First-principles data

Formula  Space group  Case  Functional  Result
CdZn3(CN2)4  I-42m  -  r2SCAN+rVV10  formation enthalpy -0.11 eV per atom
KNaSnSi3As6  C2/c  -  r2SCAN  average volume per atom 26.1 Å^3/atom
Ba2SrMgTe2S3(10-1) surface  P21/m  -  r2SCAN+rVV10  electron work function 4.28 eV
Co7Pt6  R-3m  (01-12) surface  r2SCAN  electron work function 4.99 eV